At the r2SCAN level, Zn<sub>3</sub>Sb<sub>2</sub> (trizinc diantimonide) (Pn-3m, no. 224) (at 4 GPa) shows a density of electronic states g(E) within roughly 0.2 eV on either side of the Fermi level of 0.179 states/eV per atom.
At the PET-OMat-S (machine-learned potential) level, ordered In<sub>0.5</sub>Ga<sub>0.5</sub>As (Aem2, no. 39) (-0.5% uniaxial strain along [001]) shows a volume per atom of 27 A^3/atom.